At the WC level, the thallium indium iodide TlIn4I5 [R-3m] shows a shear modulus (Hill average) of 7.76 GPa, a Young's modulus (Hill average) of 20.82 GPa, an elastic constant C11 of 33.10 GPa, an elastic constant C12 of 12.33 GPa and an elastic constant C13 of 20.32 GPa.